Calculated properties

When cubic SrCl2(111)/aragonite-type LaBO3(100) is calculated with r2SCAN+rVV10, the W_sep is 0.882 J/m², the d_min (film–substrate) is 2.73 Å and the dipole potential step across the interface is 1.98 eV. We ran r2SCAN+rVV10 with HSE06 band edges on cubic Li2S(110) with a cubic Li3Sb(110) overlayer and found that its E_v(Li3Sb) - E_v(Li2S) is 2.55 eV and its E_c(Li3Sb) - E_c(Li2S) is -0.751 eV. We ran r2SCAN+rVV10 with HSE06 band edges on a rhombohedral Sb(0001)/cubic ZnS(110) Schottky contact (remark: this method failed a lab check: a barrier's change between two metals on one substrate) and found that its barrier height Φ_Bn is 1.46 eV and its barrier height Φ_Bp is 1.94 eV. We ran r2SCAN on Ti on top of amorphous ZrO2 (remark: a learned potential made the glass; this method failed a lab check: effective work function on HfO₂) and found that its effective work function is 3.74 eV. When Rh(001) on CuAlO2(01−12) (delafossite structure) is calculated with r2SCAN+rVV10 (remark: this method failed a lab check: a work of adhesion's change between two substrates), the W_sep is 1.66 J/m², the min(W_sep, 2γ_metal) is 1.66 J/m² and the contact angle (CA) is 117 °. We ran r2SCAN+rVV10 on cubic CaSe(100)/cubic BaSnO3(100), lattice match 2 and found that its W_sep is 0.841 J/m², its d_min (film–substrate) is 2.39 Å and its dipole potential step across the interface is -0.441 eV. When F-43m BeTe(110) on C2/c Nb2O5(100) is calculated with r2SCAN+rVV10, the W_sep is 0.548 J/m², the d_min (film–substrate) is 1.53 Å and the dipole potential step across the interface is 0.419 eV. When Sr5Cd3Sb3F7 in P4/nmm (carriers: holes) is calculated with HSE06, the m_h* in the lightest direction (HSE06) is 0.24 mₑ, the assured hole density-of-states effective mass (HSE06) is 0.80 mₑ, the p-type Fermi surface complexity factor calculated with the HSE06 hybrid functional is 3.2, the assured hole Fermi surface complexity factor (HSE06) is 3.2 and the minimum vertical separation between the two highest valence bands near the VBM (HSE06) is 0.00 eV. We ran r2SCAN with HSE06 band edges on the Cu/Si(110) interface and found that its barrier height Φ_Bn is 0.441 eV and its barrier height Φ_Bp is 0.678 eV. Experimentally, Cu on Si has a Schottky barrier for electrons of 0.58 eV (300 K, n-type) and a Schottky barrier for holes of 0.46 eV (p-type). We ran r2SCAN+rVV10 on 1T'-MoTe2(001)/orthorhombic AlGaN2(100) [wurtzite (11-20)], lattice match 3 and found that its d_min (film–substrate) is 3.00 Å and its dipole potential step across the interface is -0.351 eV. When the Ba/CdSe(000-1) interface is calculated with r2SCAN, the interfacial energy γ is -3.99 J/m². We ran r2SCAN+rVV10 with HSE06 band edges on orthorhombic BaCu2Se2(001) with a SnSe(100) [Pnma] overlayer and found that its E_v(SnSe) - E_v(BaCu2Se2) is -0.697 eV and its E_c(SnSe) - E_c(BaCu2Se2) is -1.40 eV.